DFT results

Within HSE06+D3(BJ), triclinic C4H10Br2CuN10 [#2] (remark: doubtful) is found to have an electron effective mass m* of 7.53 m_0.
Within DFT-PBEsol, Mg2HgZn2Se5 [I-4m2] is found to have an electron effective mass m* of 0.10 m_0.
Within r2SCAN+rVV10, monoclinic HfPoSe4 [#10] (remark: doubtful) is found to have an electron effective mass m* of 0.27 m_0.
orthorhombic MoNb2O8 [#35] (under biaxial strain of +2% in the (001) plane) was studied in DFT-r2SCAN, where its electron effective mass m* equals 2.53 m_0.